DFT results

formula; space group; method; Sommerfeld coefficient [mJ/(mol K²)]
Na3Ba5Pt; I4mm; PBEsol with the coupling to phonons; 12.25
LiTi₂Mo; Fm3̄m; PBEsol with the coupling to phonons; 9.91
Y₂TcH₆; Fm3̄m; PBEsol with the coupling to phonons; 37.13
LiCaAl₂Si₂; P6₃/mmc; PBEsol with the coupling to phonons; 4.42
half-Heusler HfRuSb; -; PBEsol with the coupling to phonons; 12.64
ScMgIr2; Fm-3m; PBEsol with the coupling to phonons; 4.79
CaPtSi₃; I4mm; PBEsol with the coupling to phonons; 4.91
NiAs-type AlAs; -; PBEsol with the coupling to phonons; 1.37
LuAgPb; F-43m; PBEsol with the coupling to phonons; 1.20
Hf₂ReAg; P4/mmm; PBEsol with the coupling to phonons; 9.71
Ti₃Rh₂In₃; P6̄2m; PBEsol with the coupling to phonons; 12.11
Ra3Pd2PtHg3; P-62m; PBEsol with the coupling to phonons; 9.55
ThRhSi; P6₃/mmc; PBEsol with the coupling to phonons; 21.36
A15 Mo3Ga; Pm-3n; PBEsol with the coupling to phonons; 6.62
YZr₂As₃; P3̄m1; PBEsol with the coupling to phonons; 6.59
LaCoSi₃; I4mm; PBEsol with the coupling to phonons; 6.44
CaAg2Tl; Pmma; PBEsol with the coupling to phonons; 4.91
Pt4Ag4Hg; I4/mmm; PBEsol with the coupling to phonons; 9.85
Ti3NbAu2C2; P3m1; PBEsol with the coupling to phonons; 25.97
ZrBeSi; P63/mmc; PBEsol with the coupling to phonons; 1.17
LiTi₂Zn₂Al; P4/mmm; PBEsol with the coupling to phonons; 11.14
In₂Te; P3̄m1; PBEsol with the coupling to phonons; 3.66
La₃Sb₂Te; Immm; PBEsol with the coupling to phonons; 6.09
CaPdAlSi; Cmcm; PBEsol with the coupling to phonons; 6.59